We ran PBEsol ΔSCF on r2SCAN+rVV10 geometries on a Sn atom (bonded to 4 Cl, and to O of the surface) of intact adsorbed SnCl4 on low-cristobalite SiO$_2$ (101) facet terminated by single silanols at 4.9/nm² (areal coverage of 0.61 per square nanometer) (remark: its lab check passed, but had no case like this; its calibration, in a metal, may not carry over) and found that its Sn 3d5/2 BE (vs. E$_{vac}$ of the adsorbate-free surface, one-point calibration to experiment) is 493.63 eV.
When a Sn atom (bonded to O of the surface) of reacted SnCl4 (split into Cl3Sn (on O and Ru) and Cl (on Ru)) on Ru(0001), with a quarter layer of O in hcp hollows (2×2) (coverage 0.99 per nm²) is calculated with r2SCAN ΔSCF on r2SCAN+rVV10 geometries (remark: its lab check passed, but had no case like this; its calibration, in a metal, may not carry over; other products may be lower), the E$_B$(Sn 3d5/2) (E$_F$ = 0, calibrated to one experimental line) is 486.64 eV.